Calculated properties

HSE06 on r2SCAN geometries predicts that an In atom (bonded to 6 O; 3.84 Å from the defect) at interstitial H (charge -1; as H on metal; nearest metals Zn at 1.6 Å, Zn at 1.7 Å, In at 2.6 Å, In at 2.7 Å and In at 3.5 Å) in amorphous In-Ga-Zn-O (In:Ga:Zn = 3:1:1) (remark: such values missed their lab check, which had only other elements; a learned potential made the glass; usually not the lowest form at this charge; includes a lasting rearrangement of the glass) has an indium-115 quadrupolar coupling C_Q of 180 MHz.
DFT (PBEsol) gives wurtzite GaN with Be on 12.5% of the cation sites and compensating vacancies on 4.17% of the N sites (stress-free, one quasi-random Ga42Be6N46 cell) (remark: not checked against measurements) a lattice parameter a of 3.156 Å and a cell length c of 5.139 Å.
transition-state theory on rev-vdW-DF2//r2SCAN+rVV10 predicts that the reaction Ru(C6H6)(chd) → Ru(chd)* + C6H6* (Ru(C6H6)(chd) = (benzene)(1,3-cyclohexadiene)ruthenium) at a full inhibitor layer of bis(dimethylamino)dimethylsilane (bound by SiMe2(NMe2)2 → SiC6H17N2* + ½ H2; 1.9 per nm²) on clean Ru(0001) (supercell area 1.57 nm², p<sub>gas</sub> = 10 Pa) (remark: not checked against measurements; a higher saddle may lie on the way; an unconfirmed saddle; the inhibitors move aside, over an unknown barrier; with estimated vibrations) has a lg(k/s⁻¹) for the reaction starting from the adsorbed state, 250 °C of 1.5.
RPBE on rescaled r2SCAN geometries predicts that an isolated 0.63 nm thick (0001) slab of vanadium disilicide (space group P6<sub>2</sub>22, #180) (3-layer slab) (remark: not checked against measurements) has an energy per atom relative to the bulk crystal at 0 K of 0.487 eV per atom and a (E − E<sub>bulk</sub>)/A at 0 K (A the nominal surface area) of 1.93 J/m^2.
r2SCAN ΔSCF on r2SCAN+rVV10 geometries predicts that a C atom (bonded to 3 H and N; one of 4 alike) of intact adsorbed SiMe2(NMe2)2 on dried amorphous SiO2, with strained, exposed Si and 1.4 free OH per nm² (coverage 0.69 per nm²) (remark: its lab check passed, but had no case like this; one small patch, and a learned potential made the glass; the surface is metastable, as it has a lower form) has a C 1s binding energy (referenced to the vacuum level of the adsorbate-free surface, calibrated to one measured line) of 291.86 eV.
HSE06 on r2SCAN geometries gives an O atom (neighbours Ga at 1.88 Å (which has 5 O), Zn at 2.00 Å (4 O), In at 2.12 Å (6 O); 2.57 Å from the defect) at an O vacancy holding two H (charge +1; as two H on metals; the missing O was bonded to 4 Zn; nearest metals Zn at 1.8 Å, Zn at 1.9 Å, Zn at 1.9 Å, Zn at 2.1 Å and Ga at 3.5 Å) in amorphous In-Ga-Zn-O (In:Ga:Zn = 5:1:6) (remark: a learned potential made the glass; the structure isn't a minimum in HSE06; this form is never the stable one in HSE06) a s-projected atomic spin population (PAW sphere) of 0.002 electrons and a p-electron spin moment of the atom within its PAW sphere of 0.055 electrons.
scalar-relativistic LDA predicts that an isolated pair of neutral Ni and Ta atoms (lowest electronic state found, relative to the separate atoms) (remark: not checked against measurements; lacks spin-orbit coupling, which matters here) has a V(r = 1.6 Å) of 0.404 eV, a V(r = 1.8 Å) of -3.463 eV and a V(r = 2 Å) of -4.579 eV.
RPBE//rev-vdW-DF2 predicts that dmbd adsorbed on Al-terminated RuAl(100) (dmbd: 2,3-dimethylbutadiene) (remark: the same calculation in rev-vdW-DF2 missed its lab check on binding energies) has an adsorption free energy in the harmonic approximation at 200 °C and 10 Pa of 0.45 eV, an adsorption free energy in the harmonic approximation at 300 °C and 10 Pa of 0.74 eV and an adsorption free energy in the harmonic approximation at 400 °C and 10 Pa of 1.02 eV.
r2SCAN meta-GGA predicts that the cobalt interstitial in zinc-blende boron monophosphide (remark: a lower state may be missing) has an unpaired electron count at charge +1 of 2, an unpaired electron count at charge 0 of 1, an unpaired electron count at charge -1 of 0.0, a local magnetic moment on the Co atom in charge state +1, within its PAW sphere of 1.45 μ_B and a local magnetic moment on the Co atom in charge state 0, within its PAW sphere of 0.81 μ_B.
ωB97X-D3(BJ) predicts that gaseous SOBr2⁺ (doublet, cation of: thionyl bromide) has an ω<sub>harm</sub> (mode 1 of 6, numbered by increasing wavenumber) of 133 cm-1, an ω<sub>harm</sub> (mode 2 of 6, numbered by increasing wavenumber) of 264 cm-1, an ω<sub>harm</sub> (mode 3 of 6, numbered by increasing wavenumber) of 297 cm-1, an ω<sub>harm</sub> (mode 4 of 6, numbered by increasing wavenumber) of 390 cm-1, an ω<sub>harm</sub> (mode 5 of 6, numbered by increasing wavenumber) of 501 cm-1 and an ω<sub>harm</sub> (mode 6 of 6, numbered by increasing wavenumber) of 1258 cm-1.
DD-PBE0 on r2SCAN+rVV10 geometries gives Ruddlesden-Popper Sr3Ti2O7 ((001) film at +1% biaxial strain, space group I4/mmm) (remark: not checked against measurements) a calculated energy gap of 3.54 eV.
PBEsol with a finer k-mesh on r2SCAN+rVV10 geometries predicts that a shorted capacitor of tetragonal (P4mm) PbTiO3 (001) between SrO-ended SrRuO3(001) electrodes (17 cation planes thick, ending in TiO2, cubic perovskite SrRuO3 strained to fit the film, abrupt single-domain model, with Sn in place of all the outermost cations at its top interface, at the bottom electrode) (remark: the same calculation in r2SCAN+rVV10 missed its lab check; sensitive to spin; a band edge is near the Fermi level in r2SCAN+rVV10, so carriers may spill into the film; carriers spilled into the film in r2SCAN+rVV10, so barriers and fields reflect a pinned band edge, not the interface; includes any change in the interface's bonding) has a Δφ<sub>Bn</sub> on switching P from pointing toward the electrode to pointing away from it of 1.17 eV.
PBE0-D3(BJ) gives the gas-phase reaction SiMe2(OH)2 → SiMe(OH)2 + Me a reaction enthalpy for bond cleavage at 298 K of 383.5 kJ mol⁻¹ and an entropy change of the reaction at 298 K and 1 bar of 172 J/(mol K).
ωB97M-V//ωB97X-D3(BJ) gives the gas-phase ion-pair formation e⁻ + BMeF2 → BMeF⁺ + F⁻ + e⁻ (remark: not checked against measurements) a thermochemical threshold at 0 K of 10.87 eV.
r2SCAN+rVV10 predicts that a slab model of the orthorhombic Pca21 ZrO<sub>2</sub> (001) surface (free-standing, 6 cation layers) (polar axis c, in-plane lattice relaxed, with areas as cut, with 1 × (OH⁻ added on the positive face and H⁺ added on the negative face) per 27 Å² cell) (remark: not checked against measurements) has an average bond length of 2-fold coordinated O at the positive polar surface of 2.00 Å, a ⟨q<sub>Bader</sub>⟩ of O_2c at the positive polar surface of -1.29 e, an average bond length of 4-fold coordinated O at the positive polar surface of 2.22 Å, a ⟨q<sub>Bader</sub>⟩ of O_4c at the positive polar surface of -1.37 e, an average bond length of OH coordinated to 2 cations on the positively polarized surface of 2.24 Å and an average net Bader charge of 2-fold cation-coordinated OH at the positive polar surface of -0.71 e.
B3LYP-D4/C-PCM predicts that the first transition state in the aqueous cleavage of the P-O bond of PO(OH)2-OPO(OH)2 (a cluster model of phosphosilicate glass) by HF with H3O⁺ (3 further explicit waters, etchant at 1 mol/L, its parts already together, associative path; at this point: P-F forms and 3 H transfers) has a phosphorus–oxygen separation along the bond to the leaving group of 1.708 Å, an unsigned wavenumber of the imaginary mode of 499 cm-1, a P-F distance (forming bond) of 1.824 Å and an angle between the incoming and leaving groups at the reaction center of 170 °.
LAK on r2SCAN geometries predicts that a Ga atom (neighbours O at 1.81, 1.82, 1.84 and 1.89 Å; nearest metal Zn at 2.79 Å; 4.6 Å from the defect) at an O vacancy (charge +1; the missing O was bonded to 1 In, 1 Ga and 1 Zn; nearest metals Ga at 1.7 Å, In at 2.1 Å, Zn at 2.4 Å, In at 3.5 Å and In at 3.5 Å) in amorphous In-Ga-Zn-O (In:Ga:Zn = 1:1:4) (remark: a learned potential made the glass; it may ionize in a larger cell; this form is never the stable one in HSE06) has a s-projected atomic spin population (PAW sphere) of 0.005 electrons, a p-electron spin moment of the atom within its PAW sphere of 0.006 electrons and a d-projected spin population within the atomic PAW sphere of 0.002 electrons.
r2SCAN meta-GGA predicts that a Ga atom (with a share of the trapped electrons; neighbours O at 1.81, 1.91 and 1.96 Å; nearest metal In at 2.60 Å; 1.54 Å from the defect) at an O vacancy (charge 0; the missing O was bonded to 1 In and 2 Ga; nearest metals Ga at 1.5 Å, In at 1.7 Å, Ga at 2.5 Å, Zn at 3.3 Å and In at 3.4 Å) in amorphous InGaZnO4 of low density (5.53 g/cm³) (remark: such values missed their lab check; a learned potential made the glass) has a ⁷¹Ga quadrupolar coupling constant C_Q of -25.2 MHz and an electric field gradient asymmetry parameter of 0.46.
DD-r2SCAN gives substitutional tellurium in diamond cubic elemental silicon (most stable configuration of each charge state) a principal value of the isotropic elastic dipole tensor, P, for q = +1 and E<sub>F</sub> = E<sub>VBM</sub> (positive = expansive) of 7.8 eV.
ωB97M-V//ωB97X-D3(BJ) gives the gas-phase dissociation ZnCl(OPh)⁺ → Zn(OPh)⁺ + Cl (remark: not checked against measurements; a ground state's spin is unsure) a fragmentation energy at 0 K of 4.01 eV.
r2SCAN + spin-orbit coupling + Boltzmann transport with a constant relaxation time gives Ti<sub>6</sub>Ge<sub>5</sub> (space group Ibam, #72) (crystal structure from r2SCAN, cell edges c, a, b in order of increasing length) (remark: the same calculation in r2SCAN missed its lab check on Hall coefficients for a constant mean free path; the mean Hall coefficient's sign depends on the scattering that is assumed; so anisotropic that a polycrystal's value can lie far from the mean) an ordinary R<sub>H</sub> (B ∥ a, B → 0, 295 K) of 7.54 ×10⁻¹⁰ m³/C, an ordinary Hall coefficient R<sub>0</sub> at 295 K in a weak field parallel to b (negative for electron-like carriers) of -0.060 ×10⁻¹⁰ m³/C, a low-field ordinary Hall coefficient R<sub>H</sub> at 295 K for B ∥ c of 1.04 ×10⁻¹⁰ m³/C and a 295 K ordinary Hall coeff. (low field, avg. over directions, − for electrons, + for holes) of 2.84 ×10⁻¹⁰ m³/C.
HSE06 hybrid DFT gives oxygen vacancy near the interface of (0001)-oriented Al<sub>0.25</sub>Ga<sub>0.75</sub>N with Al<sub>2</sub>O<sub>3</sub> (Ga-face (0001) Al<sub>0.25</sub>Ga<sub>0.75</sub>N/a-Al<sub>2</sub>O<sub>3</sub> interface 1, site 3.6 Å into the Al<sub>2</sub>O<sub>3</sub>, bonded to 3 Al) (remark: one site in one model; shallow levels aren't counted; includes a wider rearrangement of the stack; a lower structure may be missing) a charge state with minimum formation energy at the Al<sub>0.25</sub>Ga<sub>0.75</sub>N VBM of 2 e and an equilibrium charge state with E<sub>F</sub> at the conduction band edge of Al<sub>0.25</sub>Ga<sub>0.75</sub>N of 0.00 e.
PBE0-D3(BJ)//ωB97X-D3(BJ) gives the gas-phase ion-pair formation e⁻ + RhCp(N2) → RhCp⁻ + N2⁺ + e⁻ (remark: not checked against measurements; a ground state's spin is unsure) a thermochemical threshold at 0 K of 16.02 eV.
r2SCAN meta-GGA gives the (211) twin boundary in rutile SnO2 a shortest O-O distance of 2.53 Å, a shortest oxygen-tin distance of 1.92 Å and a shortest Sn-Sn distance of 3.18 Å.
ωB97M-V//ωB97X-D3(BJ) predicts that the prereaction complex for the addition VOCl<sub>3</sub>(g) + BH<sub>3</sub>(g) → VH(BH<sub>2</sub>O)Cl<sub>3</sub>(g) (multiplicity: singlet) (remark: not checked against measurements) has an enthalpy at 298 K with respect to the infinitely separated reactants of -56.9 kJ mol⁻¹.
RPBE on r2SCAN+rVV10 geometries predicts that single Re atom on freestanding pristine monolayer 1H-MoTe<sub>2</sub> (remark: the same calculation in r2SCAN+rVV10 missed its lab check; a second code binds it more weakly) has an E<sub>b</sub> at the lowest-energy site, relative to the free atom (positive = bound) of 4.00 eV and an E<sub>TS</sub> (through-sheet penetration, free atom = 0) of -0.72 eV.
optB88-vdW//r2SCAN+rVV10 predicts that the reaction Mo(CO)6 → Mo(CO)5* + CO* at a full inhibitor layer of pyrrole (bound by pyrrole → C4H4N* + ½ H2; 4.7 per nm²) on clean W(110) (in-plane cell area 1.48 nm²) (remark: not checked against measurements; an unconfirmed saddle; the inhibitors move aside, over an unknown barrier) has an apparent barrier (transition state vs. separated reactants) of 0.93 eV, an activation energy E<sub>a</sub> referenced to the adsorbed state of 1.73 eV and an E<sub>TS</sub>(inhibited) − E<sub>TS</sub>(uninhibited), each at its best site of 5.44 eV.
ωB97X-D3(BJ) gives gaseous ScCl3(NH3)⁺ (doublet, cation of: amminetrichloroscandium) a shortest distance from the central scandium atom to a ligand chlorine atom of 2.221 Å, a longest center-to-ligand Sc–Cl distance of 2.372 Å, a scandium–nitrogen distance of 2.244 Å, a narrowest Cl–Sc–Cl angle of 68 °, a largest Cl–Sc–Cl bond angle of 128 ° and a smallest ∠(Cl–Sc–N) of 107 °.
rev-vdW-DF2//r2SCAN+rVV10 predicts that the reaction Ga* + 3 F* + 2 SiCl4(g) → Ga vacancy + GaFCl2(g) + 2 SiFCl3(g) at a top Ga atom (originally bonded to 6 F) on GaF<sub>3</sub> (01-12) facet at its site of sixfold coordination (2.01 nm² slab cell) (remark: r2SCAN+rVV10 missed its lab check on which materials etch) has a ΔE<sub>overall</sub> per atom removed of 1.90 eV.
CCSD(T)//ωB97X-D3(BJ) predicts that the gas-phase DEA reaction CHClBr + e⁻ → CHCl⁻ + Br (remark: not checked against measurements) has a thermochemical threshold at 0 K of 1.68 eV.
ωB97X-D3(BJ) gives Si<sub>2</sub>H<sub>6</sub> + SiH<sub>2</sub> → Si<sub>3</sub>H<sub>8</sub> (insertion, gas phase) a Hirshfeld charge on the less positive Si at the reaction site in the product of 0.12 e and a Hirshfeld charge on the more positive Si at the reaction site in the product of 0.20 e.
ωB97M-V/SMD//B3LYP-D4 gives Ge-H scission by F⁻(aq) (SiGe model cluster: GeH(SiH<sub>3</sub>)<sub>2</sub>-H) (microsolvated by 3 additional H2O, c(etchant) = 1 mol/L, direct path without an adduct) (remark: this method missed its lab check) a relative Gibbs energy of the pre-reactive complex (25 °C, separated reactants as zero) of 36.3 kJ mol⁻¹, a free energy change at 25 °C from the separate reactants to the transition state for Ge-O bond making, Ge-H bond breaking and H transfer of 182.7 kJ mol⁻¹ and a Gibbs free energy change from the separated reactants to the product complex at 25 °C of 54.8 kJ mol⁻¹.